the RPA on the bulk modulus (on r²SCAN's orbitals) run on tetragonal Y2Rh3AuCd2 [P-4m2, No. 115] finished: B_0 (RPA) = 121 GPa
the RPA on the bulk modulus (on r²SCAN's orbitals) run on trigonal YMgRh2IrZn [P3m1, No. 156] finished: B_0 (RPA) = 146 GPa
the RPA on the bulk modulus (on r²SCAN's orbitals) run on hexagonal Sc2Ni3Si [P6_3/mmc, No. 194] finished: B_0 (RPA) = 147 GPa
the RPA on the bulk modulus (on r²SCAN's orbitals) run on hexagonal NbMoN2 [P-6m2, No. 187] finished: B_0 (RPA) = 342 GPa
the RPA on the bulk modulus (on r²SCAN's orbitals) run on orthorhombic YMgO [Cmce, No. 64] finished: B_0 (RPA) = 60 GPa
the RPA on the bulk modulus (on r²SCAN's orbitals) run on Y2Rh3AuHg2 [Pmmm] finished: B_0 (RPA) = 132 GPa
the RPA on the bulk modulus (on r²SCAN's orbitals) run on rocksaline MgWN2 finished: B_0 (RPA) = 274 GPa
the RPA on the bulk modulus (on r²SCAN's orbitals) run on cubic ZrOs3 [Pm-3m, No. 221] finished: B_0 (RPA) = 284 GPa
the RPA on the bulk modulus (on r²SCAN's orbitals) run on hexagonal NbNiSi [P-62m, No. 189] finished: B_0 (RPA) = 207 GPa
the RPA on the bulk modulus (on r²SCAN's orbitals) run on rhombohedral BiAlO3 [R3c, No. 161] finished: B_0 (RPA) = 133 GPa
the RPA on the bulk modulus (on r²SCAN's orbitals) run on hexagonal ordered W0.5Mo0.5Re2C2 [P-6m2, No. 187] finished: B_0 (RPA) = 395 GPa
the RPA on the bulk modulus (on r²SCAN's orbitals) run on rhombohedral Ti2Ta2N3 [R-3m, No. 166] finished: B_0 (RPA) = 287 GPa
the RPA on the bulk modulus (on r²SCAN's orbitals) run on rhombohedral Sc3HfIrPt3BiSb3 [R3m, No. 160] finished: B_0 (RPA) = 134 GPa
the RPA on the bulk modulus (on r²SCAN's orbitals) run on rhombohedral HfTaW2 [R3m, No. 160] finished: B_0 (RPA) = 221 GPa
the RPA on the bulk modulus (on r²SCAN's orbitals) run on rhombohedral Ti4Mo2Mn7 [R-3m, No. 166] finished: B_0 (RPA) = 206 GPa
the RPA on the bulk modulus (on r²SCAN's orbitals) run on rhombohedral Ca3LaHfTa3O14 [R-3m, No. 166] finished: B_0 (RPA) = 164 GPa
the RPA on the bulk modulus (on r²SCAN's orbitals) run on cubic PaSc3Ir4Sb4 [P-43m, No. 215] finished: B_0 (RPA) = 139 GPa
the RPA on the bulk modulus (on r²SCAN's orbitals) run on CeYPaO6 [Imm2] finished: B_0 (RPA) = 220 GPa
the RPA on the bulk modulus (on r²SCAN's orbitals) run on Re3Tc5OsGe [Amm2] finished: B_0 (RPA) = 320 GPa
the RPA on the bulk modulus (on r²SCAN's orbitals) run on trigonal Re4OsC [P-3m1, No. 164] finished: B_0 (RPA) = 396 GPa
the RPA on the bulk modulus (on r²SCAN's orbitals) run on ThGaSi [Imma] finished: B_0 (RPA) = 109 GPa
the RPA on the bulk modulus (on r²SCAN's orbitals) run on Pd2CuHg [P4/mmm] finished: B_0 (RPA) = 156 GPa
the RPA on the bulk modulus (on r²SCAN's orbitals) run on B2 nitinol [Pm-3m, No. 221] finished: B_0 (RPA) = 160 GPa; vs lab value: bulk modulus 140 GPa (B2)
the RPA on the bulk modulus (on r²SCAN's orbitals) run on monoclinic Hf8C2N3 [C2/m, No. 12] finished: B_0 (RPA) = 209 GPa